{"compound": "CsCl-type VFe", "system": "(110) face, t_film = 8.0 Å", "method": "LDA", "vacuum work function [eV]": 4.8}
{"compound": "trigonal C1 N1 Nb1 W1", "space_group": "P3m1", "system": "(11-20) face, t_film = 5.8 Å", "method": "PBEsol", "vacuum work function [eV]": 4.4}